Simulation summary

quartz (SiO2) (P3221, trigonal), (Ga_Si + H_i) complex, net spin 1 μB at charge -1 and 0 μB at charge -2, in a metastable form at charge -1 by DD-r²SCAN + one-dimensional multiphonon theory with HSE06 coupling (remark: one charge is never the lowest (negative U); the pair isn't bound at some charges; one vibration describes it poorly; the repulsion is overstated; depends on where the coupling is taken; such values missed their lab check badly, and real capture can be far faster) → direct NMP electron capture cross section, 300 K, charge state -1 5.3e-18 cm²
β-Ga2O3 (C2/m), Mg on Ga's site, on the Ga site with 6 O neighbours at a mean 2.00 Å, net spin 1 μB at charge 0 and 0 μB at charge -1 by DD-r²SCAN + one-dimensional multiphonon theory with HSE06 coupling (remark: the carrier changes its orbital on the way; the host also self-traps holes; this level is far from its measurements; from an extrapolated curve; near or past the s-wave limit, so it only shows fast capture; such values missed their lab check badly, and real capture can be far faster) → hole trapping cross-section at room temperature, direct multiphonon mechanism, trap charge -1 before capture 1.5e-12 cm²
wurtzite GaN (P63mc), F on N's site next to a vacancy of Ga, net spin 1 μB at charge 0 and 0 μB at charge -1 by DD-r²SCAN + one-dimensional multiphonon theory with HSE06 coupling (remark: from an extrapolated curve; other routes probably dominate; such values missed their lab check badly, and real capture can be far faster) → hole trapping cross-section at room temperature, direct multiphonon mechanism, trap charge -1 before capture 1.8e-19 cm²
beta-Si3N4, vanadium incorporated on the silicon sublattice, net spin 1 μB at charge 0 and 2 μB at charge -1 by DD-r²SCAN + one-dimensional multiphonon theory with HSE06 coupling (remark: other routes probably dominate; depends on where the coupling is taken; such values missed their lab check badly, and real capture can be far faster) → hole trapping cross-section at room temperature, direct multiphonon mechanism, trap charge -1 before capture 1e-22 cm²
alpha-Al2O3, Fe_Al, net spin 4 μB at charge +1 and 5 μB at charge 0, in a metastable form at charge +1 by r²SCAN + one-dimensional multiphonon theory with HSE06 coupling (remark: the carrier changes its orbital on the way; from an extrapolated curve; other routes probably dominate; such values missed their lab check badly, and real capture can be far faster) → hole trapping cross-section at room temperature, direct multiphonon mechanism, trap charge 0 before capture 9.3e-19 cm²
monoclinic HfO2 (P21/c, monoclinic), Rh_i, net spin 0 μB at charge +3 and 1 μB at charge +2 by HSE06 + one-dimensional multiphonon theory (remark: a lower electronic state was found; the host also self-traps holes; the repulsion is overstated; depends on where the coupling is taken; such values missed their lab check badly, and real capture can be far faster) → hole trapping cross-section at room temperature, direct multiphonon mechanism, trap charge +2 before capture 2.8e-22 cm², hole trapping cross-section at 150 K, direct multiphonon mechanism, trap charge +2 before capture 7.4e-24 cm², hole trapping cross-section at 450 K, direct multiphonon mechanism, trap charge +2 before capture 1.5e-21 cm², direct multiphonon rate coefficient for hole capture at room temperature into the defect with initial charge q = +2 1.9e-15 cm³/s, activation energy of the hole capture cross section near 300 K for charge state +2 0.12 eV
diamond cubic Si (Fd-3m), B on Si's site next to a vacancy of Si, net spin 1 μB at charge 0 and 2 μB at charge -1 by HSE06 + one-dimensional multiphonon theory (remark: the spin is unsure; the carrier changes its orbital on the way; from an extrapolated curve; such values missed their lab check badly, and real capture can be far faster) → direct NMP electron capture cross section, 300 K, charge state 0 1.2e-15 cm², direct NMP electron capture cross section, 150 K, charge state 0 1.3e-15 cm², direct NMP electron capture cross section, 450 K, charge state 0 1e-15 cm², nonradiative electron capture coefficient at room temperature, direct multiphonon emission, for a center initially in charge state 0 2.6e-08 cm³/s, apparent activation energy for thermally activated electron capture, from σn(T) near 300 K, capture at charge 0 -0.01 eV
4H-SiC, N_i, net spin 0 μB at charge +1 and 1 μB at charge 0 by DD-r²SCAN + one-dimensional multiphonon theory with HSE06 coupling (remark: depends on where the coupling is taken; such values missed their lab check badly, and real capture can be far faster) → hole trapping cross-section at room temperature, direct multiphonon mechanism, trap charge 0 before capture 1.1e-16 cm²
monoclinic ZrO2, Os_Zr, net spin 3 μB at charge +1 and 2 μB at charge 0 by DD-r²SCAN + one-dimensional multiphonon theory with HSE06 coupling (remark: from an extrapolated curve; other routes probably dominate; such values missed their lab check badly, and real capture can be far faster) → direct NMP electron capture cross section, 300 K, charge state +1 8.6e-24 cm²
AlN, Ni_Al, net spin 2 μB at charge -1 and 1 μB at charge -2 by HISS + one-dimensional multiphonon theory with HSE06 coupling (remark: other routes probably dominate; such values missed their lab check badly, and real capture can be far faster) → direct NMP electron capture cross section, 300 K, charge state -1 6.2e-21 cm²
InGaZnO4 (P2/m, monoclinic), v_Zn, with its cations ordered, net spin 0 μB at charge 0 and 1 μB at charge -1, in a metastable form at charge 0 by DD-r²SCAN + one-dimensional multiphonon theory with HSE06 coupling (remark: one charge is never the lowest (negative U); may be a broken-symmetry spin state; the carrier changes its orbital on the way; from an extrapolated curve; near or past the s-wave limit, so it only shows fast capture; such values missed their lab check badly, and real capture can be far faster) → hole trapping cross-section at room temperature, direct multiphonon mechanism, trap charge -1 before capture 6.1e-13 cm²
Ge, Mo_Ge, net spin 2 μB at charge 0 and 1 μB at charge -1 by DD-r²SCAN + one-dimensional multiphonon theory with HSE06 coupling (remark: the spin is unsure; one charge would lose its carrier to a band; other routes probably dominate; such values missed their lab check badly, and real capture can be far faster) → direct NMP electron capture cross section, 300 K, charge state 0 3.1e-20 cm²
zinc-blende Si0.5Ge0.5, v_Si, an ordered alloy, net spin 2 μB at charge 0 and 3 μB at charge -1, in a metastable form at charge 0 by HSE06 + one-dimensional multiphonon theory (remark: the spin is unsure; other routes probably dominate; such values missed their lab check badly, and real capture can be far faster) → direct NMP electron capture cross section, 300 K, charge state 0 8.1e-23 cm², direct NMP electron capture cross section, 450 K, charge state 0 1.7e-20 cm², nonradiative electron capture coefficient at room temperature, direct multiphonon emission, for a center initially in charge state 0 1.7e-15 cm³/s, apparent activation energy for thermally activated electron capture, from σn(T) near 300 K, capture at charge 0 0.39 eV
rutile TiO2 (P42/mnm), Ag on Ti's site, net spin 1 μB at charge 0 and 0 μB at charge -1, in a metastable form at charge 0 by DD-r²SCAN + one-dimensional multiphonon theory with HSE06 coupling (remark: the spin is unsure; depends on the cell's size; the host also self-traps holes; from an extrapolated curve; other routes probably dominate; such values missed their lab check badly, and real capture can be far faster) → hole trapping cross-section at room temperature, direct multiphonon mechanism, trap charge -1 before capture 1.4e-18 cm²